Calculated properties

RbLiHfF6 (rubidium lithium hafnium fluoride) (space group P-31c) by hybrid DFT (HSE06) -> theoretical direct gap E_g^dir 9.51 eV, theoretical E_g^SOC 9.49 eV, theoretical direct band gap with SOC 9.49 eV
C9H14O3 (space group P-1) by r2SCAN+rVV10 -> atomic volume 8.0 A^3/atom